First-principles data

Within DFT-HSE06, a (0 1 0)-oriented NiRb$_{4}$O$_{4}$ surface (No. 12) (12.7 Å film) is found to have a maximum local spin moment of 1.096 μ_B.
Within DFT-r2SCAN, Cu$_{12}$AgNiGe$_{2}$ (No. 44) is found to have a heat of formation of 0.0 eV/atom.
Within SevenNet-0 (machine-learned potential), Cr substituting for V in V3Co (Pm-3n) (1 in 24) is found to have an energy of substitution of -0.1 eV.
Within DFT-r2SCAN, In$_{5}$NP$_{3}$As (No. 8) is found to have a mean atomic volume of 24 Å3/atom.
Ge-site Sb (SbGe) (site 5 of 8) in Sn$_{3}$Si$_{5}$Ge$_{8}$ (No. 160) (1 in 24) was studied in DFT-r2SCAN, where its energy of substitution equals 0.8 eV.
Within DFT-HSE06, a neutral Pt-on-Rh antisite in Ir2RhPt (P4/mmm) (32-atom cell, from the pure elements) (remark: doubtful: it includes the strain energy of another functional's geometry) is found to have an E$_{f}$ of 0.2 eV.
Br-site S (SBr) (6-fold site) in BaLi$_{2}$CsBr$_{5}$ (No. 123) (1 in 20) was studied in DFT-r2SCAN, where its a-axis length equals 5.321 angstrom, its lattice parameter c equals 10.11 angstrom, its average distance from the dopant site to its 2 nearest neighbors equals 2.391 angstrom and its volume change per atom equals -0.437 %.
Within OFR2, Sc$_{3}$Te$_{2}$Se$_{2}$ (No. 12) is found to have a density of states within about 0.2 eV of the Fermi energy of 0.352 states/eV per atom.
TiScSi (No. 129) was studied in PET-OMat-S (machine-learned potential), where its elastic stiffness c44 equals 51.74 GPa and its Hill-averaged Poisson ratio equals 0.280.
A two-dimensional (2D) nanosheet of ScSeCl was studied in DFT-HSE06, where its CBM depth below vacuum equals 4.2 eV.
The (110) surface of MgRh2In (Fm-3m) (6.6 Å film) was studied in DFT-PBEsol, where its surface energy equals 1.7 J/m².
Ga$_{6}$Sr (No. 123) was studied in DFT-r2SCAN, where its mean atomic volume equals 21 Å3/atom.